Interstitial B in diamond cubic Si (space group Fd-3m) (charge 0, spin 1/2, about Cs symmetry, nucleus: Si with 4 Si at 2.33 to 2.36 Å, 3.26 Å from the atom with the most spin) was studied in HSE (remark: this charge is never the stable one; the isotropic part lacks core polarization), where its A_iso(²⁹Si) equals -77.6 MHz and its anisotropic HF interaction constant b for ²⁹Si (defined by A∥ = a + 2b) equals -17.7 MHz. Interstitial N next to interstitial O in 4H-SiC (space group P63mc) (4H polytype, charge 0, spin 1/2, about Cs symmetry, nucleus: Si with 1 N at 1.72 Å and 3 C at 1.84 to 1.88 Å, 1.72 Å from the atom with the most spin) was studied in PBEsol on HSE06 geometries (remark: this charge is never the stable one; the isotropic part lacks core polarization), where its A_iso(²⁹Si) equals 8.99 MHz and its anisotropic HF interaction constant b for ²⁹Si (defined by A∥ = a + 2b) equals -0.05 MHz.